Calculations on the TS of the protolysis WH(O)Cl3(g) + H2(g) → WH2(O)Cl2(g) + HCl(g) (via the spin-singlet route) with ωB97X-V yield a H-Cl distance (forming bond) of 1.68 Å and a H-Cl Mayer bond order (forming bond) of 0.34.
Calculations on the TS of the protolysis Ti(CH3)(NH2)Cl2(g) + NH3(g) → Ti(CH3)(NH2)2Cl(g) + HCl(g) (via the spin-singlet route) with ωB97X-D3(BJ) yield a H-Cl distance (forming bond) of 1.48 Å and a H-Cl Mayer bond order (forming bond) of 0.66.
With ωB97X-D3(BJ), we obtain for the transition state of the gas-phase protolysis SiHCl2OCH3 + CH3OH → SiHCl(OCH3)2 + HCl (singlet path) a H-Cl distance (forming bond) of 1.84 Å and a H-Cl Mayer bond order (forming bond) of 0.28.